DFT results

We ran PBEsol on the band of the O-H stretch of OH bonded to Ru (one mode per cell) at the reacting site after the step O-Ru(C5H5)* + H2O + H2O → O-Ru(OH)* + CpH + H2O (earlier: RuCp2 binds at O-H and loses Cp as CpH) on SiO2(101) (α-cristobalite, 4.9 single silanols/nm²) (1.6 nm² supercell) (remark: the product may have lower forms) and found that its avg. bond length (stretching bonds) is 0.972 Å.